Simulation summary

crystal; symmetry; case; method; remark; result
hexagonal Sr5Cu4; No. 193; -; DFT (r2SCAN); -; "unscreened plasma frequency 2.41 eV; vF,rms 3.03 ×10⁵ m/s; resistivity–mean free path product (ρλ) 28.5 ×10⁻¹⁶ Ω m²; ωp,min 2.08 eV; ωp,max 2.96 eV; ρ × λ (best axis) 20.4 ×10⁻¹⁶ Ω m²"
orthorhombic Mg6Ni2Sn; No. 71; -; DFT (r2SCAN); -; "partial DOS of Ni 3d states at EF per eV and Ni atom 0.53; partial DOS of Sn 5s states at EF per eV and Sn atom 0.058; partial DOS of Sn 5p states at EF per eV and Sn atom 0.44"
cubic Na4Ga3Ge3O12Br; No. 218; -; DFT (r2SCAN); -; "electric field gradient (EFG) Vzz at oxygen nuclei 10.2 ×10²¹ V/m²; O quadrupolar asymmetry parameter ηQ 0.52; absolute value of the nuclear quadrupole coupling constant of oxygen 6.29 MHz; position of the highest-frequency peak in the oxygen NQR spectrum 1.80 MHz; electric field gradient (EFG) Vzz at bromine nuclei 0.00 ×10²¹ V/m²"
tetragonal PbS2; No. 140; -; DFT (r2SCAN); -; "K/μ 2.34; speed of sound (longitudinal) 3.79 km s⁻¹; shear-wave speed cs 1.97 km s⁻¹; average sound velocity 2.21 km s⁻¹; ΘD 229 K; κ_min 0.52 W/m·K"
rhombohedral Zn2AlCr3S8; No. 166; -; DFT (r2SCAN); -; "shear elastic modulus 48.6 GPa; tensile modulus 125 GPa; Poisson's ratio σ 0.28; ρ_calc 3.78 g/cm^3; bulk modulus B 95.4 GPa; A^U 0.33"
hexagonal Rh2BiSb; No. 187; 121Sb Mössbauer resonance; DFT (r2SCAN); -; "Sb isomer shift δ (vs. InSb) 1.01 mm/s; eQV_zz(Sb) -3.34 mm/s; electric field gradient (EFG) Vzz at antimony nuclei 7.63 ×10²¹ V/m²; Sb quadrupolar asymmetry parameter ηQ 0.00"
tetragonal Co2GaGe; No. 123; -; DFT (r2SCAN); metallic, and in good metals electrons carry most of the heat; "K/μ 3.33; speed of sound (longitudinal) 5.28 km s⁻¹; shear-wave speed cs 2.44 km s⁻¹; average sound velocity 2.75 km s⁻¹; ΘD 360 K; κ_min 1.1 W/m·K"
rock-salt HgTe; No. 225; -; r2SCAN+rVV10; -; density of states at the Fermi level 0.60 per eV per atom
trigonal BaFeRuO6; No. 149; -; hybrid DFT (HSE06); -; "size of the largest magnetic moment inside any iron atomic sphere 3.95 μ_B; size of the largest magnetic moment inside any ruthenium atomic sphere 0.52 μ_B"
rhombohedral Na4Sc3RuO8; No. 166; -; DFT (r2SCAN); -; "hole effective mass mh* in the (001) plane 3.1 mₑ; mh* along c 15 mₑ"
lepidocrocite (FeO2H); No. 63; -; r2SCAN+U; -; "minimum oxygen–hydrogen bond distance d_min 1.21 Å; minimum iron–oxygen bond distance d_min 1.98 Å"
monoclinic Ni8Rh2Ge; No. 12; -; DFT (r2SCAN); -; heat of formation -0.1 eV/atom
orthorhombic La3ZnO6; No. 36; -; DFT (r2SCAN); -; "worst-axis ρ0λ 729 ×10⁻¹⁶ Ω m²; current spin polarisation P -99 %"
monoclinic HfZrPt2Sn2; No. 6; -; DFT (r2SCAN); -; "mean Bader basin volume V_Bader of Hf 14.7 Å3; mean Bader basin volume V_Bader of Zr 14.8 Å3; mean Bader basin volume V_Bader of Pt 26.9 Å3; mean Bader basin volume V_Bader of Sn 22.7 Å3"
C15 CaIr2; No. 227; -; DFT (r2SCAN); -; iridium site moment 0.24 μ_B
cubic Fe2IrGa; No. 216; -; DFT (r2SCAN); -; "magnitude of the Ir spin magnetic moment with spin-orbit coupling 0.38 μ_B; net μ_spin (SOC) 5.72 μB per formula unit"